Simulation summary

crystal	system	theory	remark	lg(k/s⁻¹) for passage over the barrier from the adsorbed state at 400 °C
α-cristobalite SiO2(101) with 4.9 single silanols per nm²	reaction O-H* + TiF4 → O-TiF3* + HF (first ligand exchange), 1.63 nm² cell	transition-state theory on HSE06-D3(BJ)//r²SCAN+rVV10 with a ωB97M-V cluster correction	r2SCAN+rVV10 missed its lab check on barriers; the products lie above the transition state	5.6